Computed values

| compound | space group | theory | computed band gap energy Eg of the free-standing monolayer [eV] |
|---|---|---|---|
| strontium tin bromide SrSnBr4 | C2/m | hybrid DFT (HSE06) | 3.45 |
| C2H12ClNNa2O8P2 | P21/m | hybrid DFT (HSE06) | 5.82 |